Computed values

Q: What does scalar-relativistic MP2 give for the B + Ni system (two neutral atoms in free space) (lowest state found, E(AB) − E(A) − E(B)) (remark: not checked against measurements)?
A: The interaction potential at an internuclear distance of 0.8 Å is 45.89 eV, the interaction potential at an internuclear distance of 0.9 Å is 24.27 eV and the interaction potential at an internuclear distance of 1.2 Å is 0.916 eV.

Q: What does scalar-relativistic CCSD(T) give for the In + Pb system (two neutral atoms in free space) (lowest state found, E(AB) − E(A) − E(B)) (remark: not checked against measurements; lacks spin-orbit coupling, which matters here)?
A: The interaction potential at an internuclear distance of 1.2 Å is 146.6 eV, the interaction potential at an internuclear distance of 1.3 Å is 94.75 eV, the interaction potential at an internuclear distance of 1.4 Å is 61.38 eV, the interaction potential at an internuclear distance of 1.5 Å is 39.88 eV, the interaction potential at an internuclear distance of 1.6 Å is 25.90 eV and the interaction potential at an internuclear distance of 1.8 Å is 10.62 eV.

Task: estimate the scalar-relativistic PBE0 result for an isolated pair of neutral Ar and Mn atoms (lowest electronic state found, relative to the separate atoms) (remark: not checked against measurements).
Answer: interaction potential at an internuclear distance of 1.8 Å 3.958 eV, interaction potential at an internuclear distance of 2 Å 2.152 eV, interaction potential at an internuclear distance of 2.2 Å 1.278 eV, interaction potential at an internuclear distance of 2.4 Å 0.802 eV, interaction potential at an internuclear distance of 2.6 Å 0.511 eV and interaction potential at an internuclear distance of 2.8 Å 0.322 eV

Q: What does scalar-relativistic MP2 give for the Br + Tc system (two neutral atoms in free space) (lowest state found, E(AB) − E(A) − E(B)) (remark: not checked against measurements)?
A: The interaction potential at an internuclear distance of 1.6 Å is 9.932 eV, the interaction potential at an internuclear distance of 1.8 Å is 1.531 eV and the interaction potential at an internuclear distance of 2 Å is -1.724 eV.

Q: What does scalar-relativistic MP2 give for the Ag + Ba system (two neutral atoms in free space) (lowest state found, E(AB) − E(A) − E(B)) (remark: not checked against measurements)?
A: The interaction potential at an internuclear distance of 0.45 Å is 4791.2 eV, the interaction potential at an internuclear distance of 0.5 Å is 3539.3 eV, the interaction potential at an internuclear distance of 0.6 Å is 1986.4 eV, the interaction potential at an internuclear distance of 0.7 Å is 1160.0 eV, the interaction potential at an internuclear distance of 0.8 Å is 724.4 eV and the interaction potential at an internuclear distance of 0.9 Å is 456.5 eV.

Task: estimate the scalar-relativistic PBE0 result for the Be + Rb system (two neutral atoms in free space) (lowest state found, E(AB) − E(A) − E(B)) (remark: not checked against measurements).
Answer: interaction potential at an internuclear distance of 0.35 Å 933.2 eV, interaction potential at an internuclear distance of 0.4 Å 675.1 eV, interaction potential at an internuclear distance of 0.45 Å 494.8 eV, interaction potential at an internuclear distance of 0.5 Å 369.6 eV, interaction potential at an internuclear distance of 0.6 Å 219.6 eV and interaction potential at an internuclear distance of 0.7 Å 140.8 eV

Q: What does scalar-relativistic LDA give for the Li + Fe system (two neutral atoms in free space) (lowest state found, E(AB) − E(A) − E(B)) (remark: not checked against measurements)?
A: The interaction potential at an internuclear distance of 0.7 Å is 59.31 eV, the interaction potential at an internuclear distance of 0.8 Å is 34.10 eV, the interaction potential at an internuclear distance of 0.9 Å is 19.54 eV, the interaction potential at an internuclear distance of 1 Å is 11.36 eV, the interaction potential at an internuclear distance of 1.1 Å is 6.871 eV and the interaction potential at an internuclear distance of 1.2 Å is 3.982 eV.

Task: estimate the scalar-relativistic PBE0 result for the B + Hf system (two neutral atoms in free space) (lowest state found, E(AB) − E(A) − E(B)) (remark: not checked against measurements; lacks spin-orbit coupling, which matters here).
Answer: interaction potential at an internuclear distance of 1.3 Å 7.862 eV, interaction potential at an internuclear distance of 1.4 Å 4.068 eV, interaction potential at an internuclear distance of 1.5 Å 1.570 eV, interaction potential at an internuclear distance of 1.6 Å -0.086 eV and interaction potential at an internuclear distance of 1.8 Å -1.982 eV

Q: What does scalar-relativistic PBE0 give for an isolated pair of neutral La and Ta atoms (lowest electronic state found, relative to the separate atoms) (remark: not checked against measurements)?
A: The interaction potential at an internuclear distance of 0.9 Å is 483.1 eV and the interaction potential at an internuclear distance of 1 Å is 303.3 eV.

Task: estimate the scalar-relativistic PBE0 result for the Cu + Hg system (two neutral atoms in free space) (lowest state found, E(AB) − E(A) − E(B)) (remark: not checked against measurements).
Answer: interaction potential at an internuclear distance of 0.8 Å 481.5 eV, interaction potential at an internuclear distance of 0.9 Å 295.9 eV, interaction potential at an internuclear distance of 1 Å 187.0 eV, interaction potential at an internuclear distance of 1.1 Å 120.1 eV, interaction potential at an internuclear distance of 1.2 Å 77.44 eV and interaction potential at an internuclear distance of 1.3 Å 49.74 eV

Q: What does scalar-relativistic r²SCAN give for the Li + Ne system (two neutral atoms in free space) (lowest state found, E(AB) − E(A) − E(B)) (remark: not checked against measurements)?
A: The interaction potential at an internuclear distance of 2 Å is 0.179 eV, the interaction potential at an internuclear distance of 2.2 Å is 0.133 eV, the interaction potential at an internuclear distance of 2.4 Å is 0.101 eV, the interaction potential at an internuclear distance of 2.6 Å is 0.075 eV and the interaction potential at an internuclear distance of 2.8 Å is 0.052 eV.

Task: estimate the scalar-relativistic r²SCAN result for the Rb + Re system (two neutral atoms in free space) (lowest state found, E(AB) − E(A) − E(B)) (remark: not checked against measurements; lacks spin-orbit coupling, which matters here).
Answer: interaction potential at an internuclear distance of 1.8 Å 7.813 eV, interaction potential at an internuclear distance of 2 Å 3.813 eV, interaction potential at an internuclear distance of 2.2 Å 1.831 eV, interaction potential at an internuclear distance of 2.4 Å 0.737 eV, interaction potential at an internuclear distance of 2.6 Å 0.101 eV and interaction potential at an internuclear distance of 2.8 Å -0.255 eV

Task: estimate the scalar-relativistic CCSD(T) result for the Se + Rb system (two neutral atoms in free space) (lowest state found, E(AB) − E(A) − E(B)) (remark: not checked against measurements).
Answer: interaction potential at an internuclear distance of 2.4 Å -1.184 eV

Task: estimate the scalar-relativistic LDA result for the Si + Cd system (two neutral atoms in free space) (lowest state found, E(AB) − E(A) − E(B)) (remark: not checked against measurements).
Answer: interaction potential at an internuclear distance of 0.2 Å 11853.1 eV, interaction potential at an internuclear distance of 0.25 Å 7283.9 eV, interaction potential at an internuclear distance of 0.3 Å 4827.9 eV, interaction potential at an internuclear distance of 0.35 Å 3360.7 eV, interaction potential at an internuclear distance of 0.4 Å 2367.6 eV and interaction potential at an internuclear distance of 0.45 Å 1696.5 eV

Q: What does scalar-relativistic LDA give for the Sc + Br system (two neutral atoms in free space) (lowest state found, E(AB) − E(A) − E(B)) (remark: not checked against measurements)?
A: The interaction potential at an internuclear distance of 1.2 Å is 51.91 eV, the interaction potential at an internuclear distance of 1.3 Å is 33.83 eV, the interaction potential at an internuclear distance of 1.4 Å is 20.99 eV, the interaction potential at an internuclear distance of 1.5 Å is 12.22 eV, the interaction potential at an internuclear distance of 1.6 Å is 6.185 eV and the interaction potential at an internuclear distance of 1.8 Å is -0.747 eV.

Q: What does scalar-relativistic r²SCAN give for the H + Cr system (two neutral atoms in free space) (lowest state found, E(AB) − E(A) − E(B)) (remark: not checked against measurements)?
A: The interaction potential at an internuclear distance of 0.6 Å is 37.05 eV, the interaction potential at an internuclear distance of 0.7 Å is 21.71 eV, the interaction potential at an internuclear distance of 0.8 Å is 12.80 eV, the interaction potential at an internuclear distance of 0.9 Å is 7.251 eV, the interaction potential at an internuclear distance of 1 Å is 3.646 eV and the interaction potential at an internuclear distance of 1.1 Å is 1.278 eV.

Q: What does scalar-relativistic MP2 give for the Li + As system (two neutral atoms in free space) (lowest state found, E(AB) − E(A) − E(B)) (remark: not checked against measurements)?
A: The interaction potential at an internuclear distance of 1.4 Å is 5.370 eV, the interaction potential at an internuclear distance of 1.5 Å is 3.616 eV, the interaction potential at an internuclear distance of 1.6 Å is 2.123 eV, the interaction potential at an internuclear distance of 1.8 Å is 0.339 eV and the interaction potential at an internuclear distance of 2 Å is -0.787 eV.

Task: estimate the scalar-relativistic r²SCAN result for the N + Zn system (two neutral atoms in free space) (lowest state found, E(AB) − E(A) − E(B)) (remark: not checked against measurements).
Answer: interaction potential at an internuclear distance of 0.4 Å 840.9 eV, interaction potential at an internuclear distance of 0.45 Å 588.0 eV, interaction potential at an internuclear distance of 0.5 Å 417.8 eV, interaction potential at an internuclear distance of 0.6 Å 223.5 eV, interaction potential at an internuclear distance of 0.7 Å 128.2 eV and interaction potential at an internuclear distance of 0.8 Å 77.16 eV

Q: What does scalar-relativistic r²SCAN give for an isolated pair of neutral Ge and Au atoms (lowest electronic state found, relative to the separate atoms) (remark: not checked against measurements)?
A: The interaction potential at an internuclear distance of 0.8 Å is 527.0 eV, the interaction potential at an internuclear distance of 0.9 Å is 325.2 eV, the interaction potential at an internuclear distance of 1 Å is 203.8 eV, the interaction potential at an internuclear distance of 1.1 Å is 127.0 eV, the interaction potential at an internuclear distance of 1.2 Å is 79.01 eV and the interaction potential at an internuclear distance of 1.3 Å is 48.50 eV.

Q: What does scalar-relativistic Hartree-Fock give for the Mg + Cl system (two neutral atoms in free space) (lowest state found, E(AB) − E(A) − E(B)) (remark: not checked against measurements)?
A: The interaction potential at an internuclear distance of 1.5 Å is 6.168 eV, the interaction potential at an internuclear distance of 1.6 Å is 2.700 eV, the interaction potential at an internuclear distance of 1.8 Å is -1.097 eV and the interaction potential at an internuclear distance of 2 Å is -2.545 eV.

Q: What does scalar-relativistic LDA give for an isolated pair of neutral Mo and Ir atoms (lowest electronic state found, relative to the separate atoms) (remark: not checked against measurements)?
A: The interaction potential at an internuclear distance of 0.8 Å is 657.3 eV, the interaction potential at an internuclear distance of 0.9 Å is 387.1 eV and the interaction potential at an internuclear distance of 1 Å is 230.2 eV.

Task: estimate the scalar-relativistic ωB97M-V result for the Al + Ti system (two neutral atoms in free space) (lowest state found, E(AB) − E(A) − E(B)) (remark: not checked against measurements).
Answer: interaction potential at an internuclear distance of 0.45 Å 868.6 eV, interaction potential at an internuclear distance of 0.5 Å 640.4 eV, interaction potential at an internuclear distance of 0.6 Å 376.6 eV, interaction potential at an internuclear distance of 0.7 Å 242.4 eV, interaction potential at an internuclear distance of 0.8 Å 164.9 eV and interaction potential at an internuclear distance of 0.9 Å 109.5 eV

Q: What does scalar-relativistic PBE0 give for the O + Ga system (two neutral atoms in free space) (lowest state found, E(AB) − E(A) − E(B)) (remark: not checked against measurements)?
A: The interaction potential at an internuclear distance of 0.9 Å is 55.74 eV, the interaction potential at an internuclear distance of 1 Å is 31.18 eV, the interaction potential at an internuclear distance of 1.1 Å is 15.87 eV, the interaction potential at an internuclear distance of 1.2 Å is 6.594 eV, the interaction potential at an internuclear distance of 1.3 Å is 1.182 eV and the interaction potential at an internuclear distance of 1.4 Å is -1.817 eV.

Task: estimate the scalar-relativistic PBE0 result for an isolated pair of neutral Ne and Na atoms (lowest electronic state found, relative to the separate atoms) (remark: not checked against measurements).
Answer: interaction potential at an internuclear distance of 1.4 Å 5.021 eV, interaction potential at an internuclear distance of 1.5 Å 3.145 eV, interaction potential at an internuclear distance of 1.6 Å 1.995 eV, interaction potential at an internuclear distance of 1.8 Å 0.852 eV, interaction potential at an internuclear distance of 2 Å 0.408 eV and interaction potential at an internuclear distance of 2.2 Å 0.225 eV